First-principles data

At the r²SCAN level, Bi3IrO7 (space group P-1) shows a magnetic moment of 0.00 μB/atom.

According to r²SCAN+rVV10, sodium protactinium hafnium selenide (Na2Pa2HfSe6) (space group C2/m) has a Pa 6d partial density of states at the Fermi level per eV per Pa atom of 0.36, a Pa 5f partial density of states at the Fermi level per eV per Pa atom of 2.26, a Hf 5d partial density of states at the Fermi level per eV per Hf atom of 0.84 and a Se 4p partial density of states at the Fermi level per eV per Se atom of 0.044.